Simulation summary

[transition-state theory on rev-vdW-DF2//r2SCAN+rVV10] H-covered diamond(001)-2×1, reaction CH3(g) + H* → CH4(g) (abstraction by a radical) at a surface C atom, 1.01 nm² cell (remark: r2SCAN+rVV10 missed its lab check on barriers): log10 of the rate of crossing the barrier in s⁻¹ (from the gas at 1 Torr, per free site, 700 °C) = 2.7, log10 of the rate of crossing the barrier in s⁻¹ (from the gas at 1 Torr, per free site, 900 °C) = 3.0, log10 of the rate of crossing the barrier in s⁻¹ (from the gas at 1 Torr, per free site, 1100 °C) = 3.2
[rev-vdW-DF2//r2SCAN+rVV10] clean MgO(100), ligand transfer O* + SF4 → O-SF3* + F*, which hands F to a top Mg atom (originally bonded to 5 O), 1.41 nm² cell (remark: not checked against measurements): activation barrier (from the adsorbed state) = 0.62 eV, transition-state energy (relative to the separated reactants) = -0.60 eV, reverse barrier = 0.12 eV
[rev-vdW-DF2] Si-on-N defect at an inner N position in a single layer of MoSi2N4 in vacuum (remark: the same atoms are lower as another defect; such values missed their lab check): transition level above valence band (0/-1) = 0.41 eV, transition level below conduction band (0/-1) = 1.36 eV, transition level relative to the vacuum level (0/-1) = -5.17 eV
[ωB97M-V/C-PCM//B3LYP-D4] the aqueous cleavage of the Si-O bond of Si(OH)3-OSiH3 (a cluster model of SiO2) by water, 6 further explicit waters, in pure water, associative path (remark: this method missed its lab check; in ωB97M-V/SMD it lies below a neighboring minimum, so is no barrier from that side): Gibbs energy of the first transition state relative to the separated reactants (Si-O forms and H transfer, 25 °C) = 71.5 kJ/mol, Gibbs energy of the second transition state relative to the separated reactants (H transfer, 25 °C) = 78.0 kJ/mol, Gibbs energy of the third transition state relative to the separated reactants (Si-O breaks, 25 °C) = 72.3 kJ/mol
[r²SCAN] wurtzite GaN (P63mc), As on N's site next to B on Ga's site, charge 0 (remark: such values missed their lab check, which had only other elements): initial-state Ga 2p binding-energy shift from the perfect crystal (mean over 2 atoms 2.8 Å from the defect's centre) = 0.04 eV, initial-state Ga 2p binding-energy shift from the perfect crystal (one atom 2.9 Å from the defect's centre) = 0.03 eV, initial-state Ga 2p binding-energy shift from the perfect crystal (one atom 3.0 Å from the defect's centre) = 0.26 eV, initial-state Ga 2p binding-energy shift from the perfect crystal (mean over 4 atoms 3.2 Å from the defect's centre) = 0.16 eV, initial-state Ga 2p binding-energy shift from the perfect crystal (mean over 2 atoms 3.6 Å from the defect's centre) = 0.03 eV, initial-state Ga 2p binding-energy shift from the perfect crystal (mean over 2 atoms 3.8 Å from the defect's centre) = -0.01 eV
[harmonic transition-state theory on RPBE//rev-vdW-DF2] surface reaction CH3C_ads → CH3_ads + C_ads over Pt(111): log10 of the forward rate constant in s⁻¹ (200 °C) = -7.7, log10 of the forward rate constant in s⁻¹ (300 °C) = -4.0, log10 of the forward rate constant in s⁻¹ (400 °C) = -1.4, log10 of the backward rate constant in s⁻¹ (300 °C, per site at unit coverages) = 4.0
[r2SCAN+rVV10] 2H-tungsten diselenide, N replacing Se (NSe): unpaired electrons (charge 0) = 1, unpaired electrons (charge -1) = 0.0, local moment on the N atom (charge 0, in its PAW sphere) = 0.15 μB
[RPBE//r2SCAN+rVV10] otherwise H-covered Si(001)-(2×1) with SB steps (rebonded), reaction SiHCl3(g) → SiHCl2* + Cl* (dissociative adsorption) at two neighbouring rebonded atoms at a step's foot (bare Si and bare Si), 4.73 nm² cell (remark: not checked against measurements): adsorption energy before reaction (negative if bound) = 0.24 eV, reaction energy (from the separated reactants to the product) = -1.83 eV